Crystal  Symmetry  System  Theory  Remark  Surface energy [J/m2]
cubic CdSe(110) slab  F4̄3m  8.6 Å thick film  PBE+D3(BJ)  doubtful: it includes the strain energy of another functional's geometry  0.45